| Crystal | System | Theory | Remark | Harmonic wavenumber [cm-1] |
|---|---|---|---|---|
| (101)-oriented alpha-cristobalite SiO2 with 4.9 Q3 Si-OH surface sites per nm² | loss peak (mostly the umbrella of CH3 bonded to Si) in the infrared difference spectrum (after less before, reacting groups only, field normal to the surface, 20 cm-1 line width) of the step O-SiMe3* + AlMe3 → O-AlMe2* + SiMe4 (earlier: SiMe3(NMe2) binds at O-H and loses NMe2 as HNMe2), simulation cell of 1.6 nm² | r²SCAN+rVV10 | such values missed their lab check in r2SCAN+rVV10; the product may have lower forms | 1275 |